DFT results

rev-vdW-DF2 gives dissociation of adsorbed SiBr3 into SiBr2* and Br* on Si-terminated C54 TiSi2(111) (remark: not checked against measurements) a ΔE_rxn (species adsorbed separately) of -0.06 eV.
RPBE//rev-vdW-DF2 gives the reaction CH3CCH* → CH3CC* + H* on Si-terminated hexagonal MoSi2(10-11) (remark: not checked against measurements) a ΔE_rxn (species adsorbed separately) of 0.42 eV.
r2SCAN on r2SCAN+rVV10 geometries gives the reaction Al-O + H2O → Al-OH + H-O of one molecule with one Al-O bond in a-Zr2Al2O7 (mean over 3 typical bonds) (remark: the same calculation in r2SCAN+rVV10 missed its lab check on reaction energies; a learned potential made the glass; the search is unsure in glasses with a metal; many such bonds gave no path; at some sites the attacked bond doesn't fully break) an energy of reaction from the separated gas molecule and glass, negative when energetically favored of 0.90 eV.
RPBE//r2SCAN+rVV10 predicts that the reaction SiCl2(g) → SiCl2* (addition to dangling bonds; the Si atom bridges the two sites) at neighbouring atoms of two dimers in one row (bare Ge and bare Ge) on clean Ge(001)-2×1 (2.56 nm² cell) (remark: not checked against measurements) has a reaction energy from separated reactants to product of -1.27 eV.